r²SCAN on r²SCAN+rVV10 geometries run on amorphous SiO2 with 4.1 F per nm², surface Si atom (bonded to 3 O, and to O of the adsorbate; 3.3 Å below the adsorbate-free surface's top heavy atom) beside reacted acetone (inserted into a surface Si-O bond), coverage 0.69 per nm² (remark: one small patch, and a learned potential made the glass; the surface is metastable, as it has a lower form; other products may be lower) finished: Si Bader charge (ground state) = 3.23 e, Si Bader charge (core-hole state, incl. hole charge) = 3.49 e
r2SCAN run on monoclinic hafnium oxide (P21/c, No. 14), diffusion of the Nb_Hf-Va_Hf complex, path: the lowest for long-range travel along one line, charge -3 (remark: a rival form or path lies close; not checked against measurements) finished: lowest principal value of the elastic dipole difference, saddle point minus orientation-averaged ground state (positive = expansive) = -7.7 eV, middle principal value of the elastic dipole difference between the transition state and the orientational average of the ground state, positive for expansion = 8.4 eV, ΔP_max, largest principal elastic dipole of the transition state after subtracting the orientation-averaged ground-state dipole (positive for dilatation of the crystal) = 13.2 eV
CCSD(T)//PBE0-D3(BJ) run on gas-phase reaction Li(mmp) → Li + mmp, mmp: 1-methoxy-2-methyl-2-propoxo (remark: not checked against measurements) finished: reaction enthalpy for bond cleavage at 298 K = 428.4 kJ mol⁻¹
scalar-relativistic LDA run on isolated neutral Ba–La atom pair, lowest state found, E(AB) − E(A) − E(B) (remark: not checked against measurements) finished: energy relative to the separated atoms at R = 1.4 Å = 81.96 eV, energy relative to the separated atoms at R = 1.5 Å = 57.50 eV, energy relative to the separated atoms at R = 1.6 Å = 39.50 eV, energy relative to the separated atoms at R = 1.8 Å = 18.08 eV, energy relative to the separated atoms at R = 2 Å = 7.481 eV, energy relative to the separated atoms at R = 2.2 Å = 2.352 eV
PW6B95-D3(BJ)//ωB97X-D3(BJ) run on complex of WH(O)Cl3 with AlH2Cl formed when WOCl4 and AlH3 exchange ligands in the gas phase, multiplicity = 1 (remark: not checked against measurements) finished: 298 K enthalpy referenced to the isolated reactants = -173.2 kJ mol⁻¹
r2SCAN run on amorphous InGaO_x (In/Ga = 2/1), O atom (bonded to 2 In and 2 Ga; 3.70 Å from the defect) at interstitial H (charge +1; as a hydroxyl; nearest metals Ga at 2.4 Å, In at 2.7 Å, Ga at 2.8 Å, Ga at 3.0 Å and In at 3.2 Å) (remark: such values missed their lab check; a learned potential made the glass) finished: ¹⁷O quadrupole coupling constant (C_Q) = -1.96 MHz, asymmetry parameter of the nuclear quadrupole interaction = 0.74
RPBE ΔSCF on r²SCAN+rVV10 geometries run on O-precovered Ru(0001) (0.25 ML, hcp sites, 2×2), N atom (in C3H9AlN; bonded to 3 C and Al) of reacted AlH3(NMe3) (split into C3H11AlN (on O and Ru) and H (on Ru)), surface concentration Γ = 0.99 nm⁻² (remark: its lab check passed, but had no case like this; other products may be lower; the hole is probably overscreened in this small cell) finished: N 1s XPS peak position on a Fermi-referenced binding-energy scale calibrated with one measured line = 401.78 eV
PBEsol (partly with r²SCAN force constants) + T-matrix and Boltzmann transport run on 3C-silicon carbide (F-43m, No. 216), Rh-on-Si substitution, defects of charge +1, ignoring scattering from mobile carriers (remark: the same calculation in r2SCAN missed its lab check on dopants that give free carriers; the defect's scattering is probably a little low; may not be converged in the phonon mesh; from a small supercell, whose images affect the defect strongly) finished: lattice thermal conductivity at 300 K for a defect concentration of 1 × 10¹⁷ cm⁻³ = 478 W/m-K, 300 K lattice thermal conductivity at a defect density of 1E18 cm-3 = 450 W/m-K, 300 K lattice thermal conductivity at a defect density of 1E19 cm-3 = 361 W/m-K, phonon thermal conductivity at 300 K and a defect density of 1 × 10²⁰ cm⁻³ = 197 W/m-K
PBEsol on HSE06 geometries run on wurtzite gallium nitride, vacant Ga site adjacent to an Al-on-Ga substitution, charge -2, spin 1/2, about C1 symmetry, nucleus: Ga with 4 N at 1.94 to 1.96 Å, 4.74 Å from the atom with the most spin (remark: the isotropic part lacks core polarization) finished: Fermi contact term for ⁶⁹Ga = 8.14 MHz, ⁶⁹Ga anisotropic hyperfine parameter b (A∥ = a + 2b) = 1.89 MHz
LAK on r²SCAN geometries run on amorphous In-Ga oxide (In:Ga = 1:1), Ga atom (bonded to 4 O; 2.85 Å from the defect) at an O vacancy (charge +2; the missing O was bonded to 1 In and 2 Ga; nearest metals Ga at 1.8 Å, In at 2.3 Å, Ga at 2.7 Å, Ga at 2.8 Å and In at 3.2 Å) (remark: such values missed their lab check; a learned potential made the glass; includes a lasting rearrangement of the glass) finished: C_Q(⁷¹Ga) = -16.1 MHz
ωB97M-V/C-PCM//B3LYP-D4 run on F⁻-assisted hydrolysis of the Ge–Si bond in GeH2(SiH3)-SiH3 (SiGe cluster model) in aqueous solution, 3 more waters included explicitly, 1 mol dm⁻³ etchant, proceeds directly with no adduct (remark: this method missed its lab check) finished: Gibbs free energy of the reactant complex relative to the separated reactants at 25 °C = 33.6 kJ mol⁻¹, relative free energy of the post-cleavage intermediate carrying a new group on its center (25 °C, sum of isolated reactants set to zero) = 164.8 kJ mol⁻¹, G_rel of the product complex (25 °C, reference: infinitely separated reactants) = 42.3 kJ mol⁻¹
PBEsol on HSE06 geometries run on IGZO (P2/m, No. 10), Co-on-Ga substitution, Ga and Zn ordered in rows, charge +1, spin 3/2, about Cs symmetry, nucleus: O with 1 Co at 1.84 Å and 3 In at 2.31 to 2.32 Å, 1.84 Å from the atom with the most spin (remark: the ground state is unsure) finished: ¹⁷O isotropic hyperfine coupling constant = -3.43 MHz, ¹⁷O anisotropic HFCC A_aniso (A∥ = A_iso + 2A_aniso) = 3.85 MHz, nuclear quadrupole coupling constant of ¹⁷O = -5.11 MHz, atomic spin population (Voronoi partitioning) = 0.040 electrons
PBEsol + Boltzmann transport run on C54 TiSi2(001) under a thin melt-quenched SiO2 layer, layer of 38 atoms per nm², mean of 2 samples, 157 Å² surface cell, with a the shortest axis and c the longest (remark: the same calculation in r2SCAN missed its lab check on pure metals; a learned potential made the layer; the bare face reconstructs in this cell) finished: 1 - p (0 for a specular surface) = 0.731, (ρ_film − ρ0)·t/2 for a thick film with two identical surfaces, averaged over current directions = 12.06 μΩ cm nm, surface-scattering contribution to the resistivity–thickness product per surface, thick-film limit, current along [100] = 13.46 μΩ cm nm, surface-scattering contribution to the resistivity–thickness product per surface, thick-film limit, current along [010] = 10.65 μΩ cm nm
r2SCAN run on Ge solute at the Σ3 (111)[1-10] STGB in fcc Cu, one segregated atom for every 0.66 nm² of boundary (remark: not checked against measurements) finished: free-surface segregation energy, ΔE_seg^FS, relative to substitutional solute in bulk Cu, for the lowest-energy site on either fracture surface (negative = segregation favored) = -0.85 eV
RPBE//rev-vdW-DF2 run on the reaction HCOOH* → CHOH* + O* on Mo(110) precovered with 5.3 Br per nm², 1.12 nm² cell (remark: the barrier may be too high, as the path starts above the reactants' lowest state; any barrier to entering the layer is left out) finished: Ea,app (from the gas-phase reactant) = 0.45 eV
r²SCAN with semicore states run on amorphous In-Ga-Zn-O (In:Ga:Zn = 2:2:1), In atom (bonded to 5 O at 2.02 to 2.29 Å), sample 1, generated by quenching, no defect introduced (remark: such values missed their lab check, which had only other elements; a learned potential made the glass) finished: quadrupole coupling constant C_Q of ¹¹⁵In = -200 MHz